Formula	System	Method	Remark	log10(k_rev/s⁻¹) with zero-point energy correction at 125 °C	log10(k_rev/s⁻¹) with zero-point energy correction at 400 °C
As dangling bond (backed by one Al, one Ga and one In) near the interface of Al2O3 on As-terminated In0.5Ga0.5As(001)	1.0 Å into the In0.5Ga0.5As from interface 2, the lower As-terminated (001) face of In0.5Ga0.5As against Al2O3, total charge 0, reaction: As-H → bare As + H in a nearby bond	r2SCAN + transition-state theory with a kT/h prefactor	one path at one site in one model; the bonds that change differ from those named; the products have a lower arrangement; not checked against measurements	5.2	8.6
Ga dangling bond (two As and one O neighbours) near the interface of Al2O3 on Ga-terminated GaAs(001)	0.5 Å into the GaAs from interface 2, the lower cation-terminated (001) face of GaAs against Al2O3, total charge 0, reaction: Ga• + H2O → Ga-OH + H	r2SCAN + transition-state theory with a kT/h prefactor	one path at one site in one model; the released atom ends up bonded, not free; the products have a lower arrangement; not checked against measurements	7.3	9.8